D023 hafnium trialuminide by DFT (r2SCAN) => mean atomic volume 16.8 Å³/atom